Calculated properties

PBEsol ΔSCF on r2SCAN geometries run on baddeleyite-type hafnium dioxide, calcium dopant on a hafnium site adjacent to a tantalum dopant on a hafnium site, charge -1, atom: Ca with 7 O at 2.20 to 2.40 Å, part of the defect (remark: such values missed their lab check, which had only other elements) finished: Ca 2p core-level binding energy shift relative to substitutional Ca on the Hf site in charge state -2 = 0.32 eV
PBEsol ΔSCF on r2SCAN geometries run on gallium(III) nitride (GaN), boron dopant on a gallium site adjacent to a calcium dopant on a gallium site, charge -1, atom: Ca with 5 N at 2.22 to 2.89 Å, part of the defect (remark: such values missed their lab check, which had only other elements) finished: Ca 2p core-level binding energy shift relative to substitutional Ca on the Ga site in charge state -1 = 0.38 eV